compound, symmetry, system, method, remark, result
RbLi2YCl6, R-3, +5.4% shear strain between [0001] and [1-100], PET-OMAD-S (machine-learned potential), without LO-TO splitting, maximum zone-center phonon frequency (no LO-TO splitting) 316 cm⁻¹
B₂Al₄AsSb₅, P3m1, -, r2SCAN, without LO-TO splitting, maximum zone-center phonon frequency (no LO-TO splitting) 545 cm⁻¹
CaBa₂B₂O₆, R-3m, -, r2SCAN, without LO-TO splitting, maximum zone-center phonon frequency (no LO-TO splitting) 1230 cm⁻¹
PdBaGe₃, I4mm, -, r2SCAN, -, "density of states N(E) averaged over approximately EF ± 0.2 eV 0.366 states/eV per atom; polarization-averaged intraband plasma energy 4.966 eV; basal-plane Drude plasma energy ħω_p 5.407 eV; ħω_p,c 3.940 eV; (ρλ)_avg over directions 16.50 10⁻¹⁶ Ω m²; resistivity–mean free path product in the basal plane 14.66 10⁻¹⁶ Ω m²"
Zn₆S₅Te, Cm, -, PBEsol, -, calculated minimum vertical band gap 0.795 eV
Nb2WTaC4, Cm, -, PBEsol, -, formation energy per atom -0.22 eV per atom
Pd₂TiHf₃, P4mm, "-2.4% biaxial strain in the (001) plane, other dimensions held", HSE12s, -, calculated band gap 0.00 eV
Pd₅MgTe, P4/mmm, -, r2SCAN, -, length of lattice vector a 4.028 Å; c 7.321 Å; density 9.562 g/cm3; ⟨dNN⟩ 2.697 Å